DFT results

With PET-OMAD-S (machine-learned potential), we obtain for a neutral gallium monovacancy in PtPdAgGa (P4mm, tetragonal) (32-atom cell, from the pure elements) a ΔE_f of 1.8 eV. Calculations on a neutral polonium monovacancy (1-fold site) in PoS (polonium sulfide) (P1, triclinic) (24-atom cell, S-rich) with WC (remark: doubtful: it includes the strain energy of another functional's geometry) yield a ΔE_f of 1.2 eV.